Calculated properties

Crystal & System & Functional & Remark & Result \\
\hline
SiFI3* → SiFI2* + I* on Co/Si-terminated CoSi2(110) & - & harmonic transition-state theory on RPBE//rev-vdW-DF2 & the reactant is unbound in this method, so this means little & log10 of the rate constant of the forward reaction in s⁻¹ at 200 °C 10.5; log10 of the rate constant of the forward reaction in s⁻¹ at 300 °C 11.0; log10 of the rate constant of the forward reaction in s⁻¹ at 400 °C 11.3 \\
reaction Ni(cyclo[C(CHCH3)CHCHCHCH])(EtCp)* → Ni(EtCp)* + cyclo[C(CHCH3)CHCHCHCH]* on Ni/Si-terminated NiSi(010) (axes b < a < c) & - & harmonic transition-state theory on optB88-vdW//rev-vdW-DF2 & the same calculation in rev-vdW-DF2 missed its lab check on barriers; an adsorbate's ring lies on the surface, and has nearly left its metal; the surface itself rearranges & log10 of the rate constant of the forward reaction in s⁻¹ at 200 °C 9.8; log10 of the rate constant of the forward reaction in s⁻¹ at 300 °C 10.6; log10 of the rate constant of the forward reaction in s⁻¹ at 400 °C 11.2 \\
reaction Ru(dmpd)2* + O* → Ru(CH3C(CH)CHC(CH2)CH3)(dmpd)* + OH* on Ru(0001) precovered with 7.5 O per nm² & 1.59 nm² cell, dmpd: 2,4-dimethylpentadienyl & harmonic transition-state theory on rev-vdW-DF2 & this method missed its lab check on clean surfaces' barriers; may be too fast, as any rise to the separated fragments isn't counted & log10 k$_{fwd}$ (s⁻¹ per site, unit coverages) at 200 °C 3.8; log10 k$_{fwd}$ (s⁻¹ per site, unit coverages) at 300 °C 5.4; log10 k$_{fwd}$ (s⁻¹ per site, unit coverages) at 400 °C 6.6 \\
elementary step NH$_{3}$* + * → NH$_{2}$* + H* on Rh(100) & - & harmonic transition-state theory on r2SCAN+rVV10//rev-vdW-DF2 & the same calculation in rev-vdW-DF2 missed its lab check on barriers & log10 of the rate constant of the forward reaction in s⁻¹ at 200 °C 3.2; log10 of the rate constant of the forward reaction in s⁻¹ at 300 °C 4.7; log10 of the rate constant of the forward reaction in s⁻¹ at 400 °C 5.8; common logarithm of the rate constant of the back reaction in s⁻¹ per site, at 300 °C and unit coverages 2.3; log10 of the reaction probability per incident gas molecule at 300 °C -0.2 \\
SiH$_{3}$CH$_{3}$* → SiH$_{2}$CH$_{3}$* + H* on NiSi$_{2}$(111), Si-terminated, 5.2 CH$_{3}$ nm⁻² precoverage & A = 1.15 nm² & harmonic transition-state theory on RPBE//rev-vdW-DF2 & the reactant is unbound in this method, so this means little & log10 of the rate constant of the forward reaction in s⁻¹ at 200 °C -0.8; log10 of the rate constant of the forward reaction in s⁻¹ at 300 °C 1.3; log10 of the rate constant of the forward reaction in s⁻¹ at 400 °C 2.9 \\
the reaction N(CH3)2* → CH3NCH2* + H* on Si-terminated Mo3Si(110) precovered with 11.8 O per nm² & 1.35 nm² cell & harmonic transition-state theory on rev-vdW-DF2 & this method missed its lab check on clean surfaces' barriers; the surface itself rearranges; the layer has a lower arrangement that the search missed & log10 of the rate constant of the forward reaction in s⁻¹ at 200 °C 2.7; log10 of the rate constant of the forward reaction in s⁻¹ at 300 °C 4.4; log10 of the rate constant of the forward reaction in s⁻¹ at 400 °C 5.6 \\
surface decomposition of CH$_{3}$CH$_{2}$CH* to CH$_{3}$CH$_{2}$C* + H* on the Al termination of Ni$_{2}$Al$_{3}$(10-11) & - & harmonic transition-state theory on rev-vdW-DF2 & this method missed its lab check on barriers & log10 of the rate constant of the forward reaction in s⁻¹ at 200 °C 0.5; log10 of the rate constant of the forward reaction in s⁻¹ at 300 °C 2.7; log10 of the rate constant of the forward reaction in s⁻¹ at 400 °C 4.3; common logarithm of the rate constant of the back reaction in s⁻¹ per site, at 300 °C and unit coverages -2.1 \\
reaction MoH2Cp2* → MoHCp2* + H* on Mo(111) & - & harmonic transition-state theory on RPBE//rev-vdW-DF2 & an adsorbate's ring lies on the surface, and has nearly left its metal; it probably has a faster way to split & log10 of the rate constant of the forward reaction in s⁻¹ at 200 °C 13.0; log10 of the rate constant of the forward reaction in s⁻¹ at 300 °C 13.1; log10 of the rate constant of the forward reaction in s⁻¹ at 400 °C 13.1; common logarithm of the rate constant of the back reaction in s⁻¹ per site, at 300 °C and unit coverages 10.8 \\